First-principles data

With r²SCAN, we obtain for Bi4O11Ru2 (P-1, No. 2) a density of states effective mass for electrons of 1.4 m_0, an effective density of states in the conduction band at room temperature of 4.2e+19 cm⁻³, an energy difference from the first conduction band to the next with the same spin of 0.18 eV, a hole effective mass mh* of 3.3 m_0, a hole DOS mass mdh of 4.6 m_0 and a VB effective density of states at room temperature of 2.5e+20 cm⁻³.
With r²SCAN+rVV10, we obtain for LaMg2Sb2 (P-3m1) a spectral reflectance R(λ) at 450 nm of 38 %, a spectral reflectance R(λ) at 550 nm of 37 %, a spectral reflectance R(λ) at 633 nm of 31 % and a spectral reflectance R(λ) at 650 nm of 30 %.
With HSE06, we obtain for AuBiS2 (P1, No. 1) a theoretical min. direct gap of 1.43 eV, a theoretical Eg^SOC of 0.81 eV and a theoretical direct band gap with SOC of 1.05 eV.
Calculations on Co2Ga2Mg (P4/mbm, No. 127) with r²SCAN yield an average partial charge on magnesium by Bader partitioning of 1.55 e, an average partial charge on cobalt by Bader partitioning of -0.58 e and an average partial charge on gallium by Bader partitioning of -0.20 e.
With r²SCAN+rVV10, we obtain for NbSe2 (P63/mmc, No. 194) an incompressibility of 44 GPa.
Calculations on B6V2Y (P6/mmm, No. 191) with r²SCAN yield a shear modulus μ of 192 GPa, a Young's modulus E of 438 GPa, a lateral contraction ratio ν of 0.14, a mass per unit volume of 5.04 g/cm^3, a bulk modulus of 200 GPa and a universal elastic anisotropy (AU) of 0.31.
Calculations on CHf2Ni2Rh4 (I4/mmm, No. 139) with r²SCAN yield an average partial charge on hafnium by Bader partitioning of 1.79 e, an average partial charge on nickel by Bader partitioning of -0.14 e, an average partial charge on rhodium by Bader partitioning of -0.65 e and an average partial charge on carbon by Bader partitioning of -0.72 e.
With r²SCAN, we obtain for Ca2Ir3RhSi4 (P-4m2, No. 115) an elastic tensor component C11 of 215 GPa, an elastic tensor component C12 of 137 GPa, an elastic tensor component C13 of 131 GPa, an elastic tensor component C33 of 213 GPa, an elastic tensor component C44 of 52.9 GPa and an elastic tensor component C66 of 72.9 GPa.
Calculations on K3NaO8W2 (C2/c, No. 15) with r²SCAN yield a distance between the nearest tungsten and oxygen atoms of 1.78 angstrom, a distance between the nearest sodium and oxygen atoms of 2.38 angstrom and a distance between the nearest potassium and oxygen atoms of 2.56 angstrom.
Calculations on C17H14Cl2O4 (P-1, No. 2) with r²SCAN+rVV10 yield an average partial charge on carbon by Bader partitioning of 0.26 e, an average partial charge on hydrogen by Bader partitioning of 0.05 e, an average partial charge on oxygen by Bader partitioning of -1.19 e and an average partial charge on chlorine by Bader partitioning of -0.19 e.
With r²SCAN+rVV10, we obtain for FeTaTe2 (P21/c) an elastic tensor component C44 of 38.9 GPa, an elastic tensor component C55 of 32.6 GPa, an elastic tensor component C66 of 9.9 GPa, an elastic tensor component C15 of -10.5 GPa, an elastic tensor component C25 of -5.7 GPa and an elastic tensor component C35 of -32.8 GPa.
With r²SCAN, we obtain for HoI3O9 (P21/c, No. 14) a V/N of 15 Å³/atom.
Calculations on Y2RhAu (Amm2) with r²SCAN yield a Drude plasma frequency of 4.21 eV, an RMS Fermi velocity of 5.00 ×10⁵ m/s, a ρλ of 14.6 ×10⁻¹⁶ Ω m², a minimum unscreened plasma frequency of 3.41 eV, a highest plasma frequency ωp in any direction of 4.70 eV and a product of resistivity and electron mean free path along the most favourable axis of 12.3 ×10⁻¹⁶ Ω m².
With r²SCAN, we obtain for SrAg3O4 (Pm-3n) an average partial charge on silver by Bader partitioning of 0.84 e, an average partial charge on strontium by Bader partitioning of 1.61 e and an average partial charge on oxygen by Bader partitioning of -1.03 e.
Calculations on F5H3NP (P21/c, No. 14) with r²SCAN+rVV10 yield a theoretical bandgap energy of 8.6 eV.
Calculations on Li3Dy2ErSe6 (C2/m) with r²SCAN yield a hole effective mass perpendicular to the ab plane of 0.36 m_0, a hole effective mass along a of 1.8 m_0 and an effective mass of holes in the b direction of 1.8 m_0.